Calculated properties

With r²SCAN, we obtain for a substitutional lanthanum impurity (La_Ti) (14-fold site) in hexagonal Ti (P6/mmm) (doped with 5.56% lanthanum) a density of states within about 0.4 eV of the Fermi level of 1.130 states/eV per atom.
With MS1, we obtain for Pt2S2SeTe (P3m1) a density of states within about 0.4 eV of the Fermi level of 0.201 states/eV per atom.
With rVV10, we obtain for arsenic-site gallium (Ga_As) in monoclinic Sb2AsS2 (C2/m) (doped with 16.7% gallium) a density of states within about 0.4 eV of the Fermi level of 0.058 states/eV per atom.
With LDA, we obtain for a neutral Y vacancy in Y2IrPt3Al4 (P-4m2) (40-atom cell) a density of states within about 0.4 eV of the Fermi level of 0.541 states/eV per atom.
With WC, we obtain for tetragonal ZrTiPd (I4mm) a density of states within about 0.4 eV of the Fermi level of 0.817 states/eV per atom.
With r²SCAN, we obtain for tetragonal PdGa5 (I4/mcm) (remark: doubtful) a density of states within about 0.4 eV of the Fermi level of 0.217 states/eV per atom.
With TPSS, we obtain for hexagonal CaYPd4Al2 (P-6m2) a density of states within about 0.4 eV of the Fermi level of 0.508 states/eV per atom.
Calculations on iridium-site gold (Au_Ir) (next to 3 In and 6 Y) in hexagonal Y3Ir2In4 (P-6) (doped with 16.7% gold) with HSE06 yield a density of states within about 0.4 eV of the Fermi level of 0.445 states/eV per atom.
Calculations on L21 NbRu2Al with r²SCAN+SOC yield a density of states within about 0.4 eV of the Fermi level of 0.080 states/eV per atom.
Calculations on strontium-site yttrium (Y_Sr) in triclinic Ba5Sr4Ca4 (P-1) (1 of 8 replaced) with r²SCAN+SOC yield a density of states within about 0.4 eV of the Fermi level of 1.372 states/eV per atom.
Calculations on sulfur-site oxygen (O_S) (site 1 of 2) in rhombohedral TaS2 (R-3m) (1 of 16 replaced) with rVV10 yield a density of states within about 0.4 eV of the Fermi level of 0.486 states/eV per atom.
Calculations on silicon-site cadmium (Cd_Si) in C40 TiSi2 (doped with 5.56% cadmium) with PBEsol yield a density of states within about 0.4 eV of the Fermi level of 0.507 states/eV per atom.
Calculations on Al substituting for Ge (site 3 of 3) in Sr2PtCu3Ge4 (C222) (1 in 12) with r²SCAN+SOC yield a density of states within about 0.4 eV of the Fermi level of 0.405 states/eV per atom.
With LDA, we obtain for monoclinic Y2Ti2Ga2B (C2/m) a density of states within about 0.4 eV of the Fermi level of 1.013 states/eV per atom.
Calculations on Ta2WMoSe8 (P-6m2) with rev-vdW-DF2 yield a density of states within about 0.4 eV of the Fermi level of 0.374 states/eV per atom.
With HSEsol, we obtain for tetragonal BaMg2AuAg (I4mm) a density of states within about 0.4 eV of the Fermi level of 0.449 states/eV per atom.
Calculations on monoclinic TaSe2 (C2/m) with HSE06+D3(BJ) yield a density of states within about 0.4 eV of the Fermi level of 0.384 states/eV per atom.
Calculations on aluminum-site sodium (Na_Al) in orthorhombic Cu3Al (Pmmn) (doped with 12.5% sodium) with r²SCAN yield a density of states within about 0.4 eV of the Fermi level of 0.291 states/eV per atom.
Calculations on lead-site germanium (Ge_Pb) (14-fold site) in monoclinic Li8Pb3 (C2/m) (1 of 9 replaced) with r²SCAN yield a density of states within about 0.4 eV of the Fermi level of 0.218 states/eV per atom.
With HSE06, we obtain for a neutral ruthenium-site vacancy (V_Ru) in hexagonal YRuGa (P-6m2) (simulation box of 36 atoms) a density of states within about 0.4 eV of the Fermi level of 0.547 states/eV per atom.
Calculations on indium-site lead (Pb_In) (site 2 of 2) in tetragonal IrIn8O8 (I4/mmm) (1 of 16 replaced) with HSE06 yield a density of states within about 0.4 eV of the Fermi level of 0.185 states/eV per atom, a spin polarisation near the Fermi level of -26.54 %, a net spin moment of the cell of 0.997 μB and a largest spin moment on one atom of 0.051 μB.
Calculations on Re replacing S (site 1 of 3) in Cu2C3S3 (P-1, #2) (1 in 12) with HISS yield a density of states within about 0.4 eV of the Fermi level of 0.191 states/eV per atom.
Calculations on Y2Pt3ZnGa4 (P-4m2) with r²SCAN yield a density of states within about 0.4 eV of the Fermi level of 0.476 states/eV per atom.
With LDA, we obtain for cubic Ti6PdSb (Pm-3) a density of states within about 0.4 eV of the Fermi level of 1.094 states/eV per atom.